Computed values

Q: What does optB88-vdW//rev-vdW-DF2 give for the reaction Al(CH3)* → Al* + CH3* on Al/Ir-terminated IrAl(110) precovered with 9.8 Al per nm² (simulation cell of 1.02 nm² in the surface plane) (remark: the same calculation in rev-vdW-DF2 missed its lab check on clean surfaces' barriers; an adsorbed state may be short-lived; the search may have missed a lower arrangement of the layer)?
A: The Ea from the adsorbed reactant is 0.50 eV.